Computed values

rhombohedral LuScSe2 (R-3m)
functional: PBEsol
elastic constant C13: 80.21 GPa
elastic constant C33: 114.0 GPa
elastic constant C44: 74.41 GPa
Drude plasma energy (mean over directions): 5.979 eV
Drude plasma energy (in the basal plane): 6.069 eV
Drude plasma energy (along c): 5.794 eV

rhombohedral CdLa2VO6 (R-3)
functional: PBEsol
elastic constant C13: 89.22 GPa
elastic constant C33: 197.1 GPa
elastic constant C44: 20.44 GPa
largest spin moment on one atom: 0.786 μB
Poisson's ratio (Hill average): 0.405
longitudinal speed of sound in a polycrystal: 5.099 km/s